Calculated properties

According to DFT-PBEsol, PdLi₂O₂ (space group No. 71) (ε_[010] = -0.75%, uniaxial) has a K0 of 101 GPa.
At the DFT-PBEsol level, zincblende SnGe shows a K0 of 53 GPa.
According to DFT-PBEsol, Al₂RuCo (space group No. 123) ((1+1) SL) has a K0 of 203 GPa.
At the PET-MAD-S 1.6 (machine-learned potential) level, MgPb₂Se₂Te (space group No. 139) shows a K0 of 48 GPa.